A neutral Zr vacancy in RhZr2Te6 (C2/m) was studied in DFT-r2SCAN, where its total magnetic moment difference (cell with one vacancy minus perfect cell) equals 0.00 μ_B.

A neutral oxygen monovacancy (v(O)) in VBeCsO4 (F-43m) was studied in DFT-r2SCAN, where its total magnetic moment difference (cell with one vacancy minus perfect cell) equals 0.00 μ_B.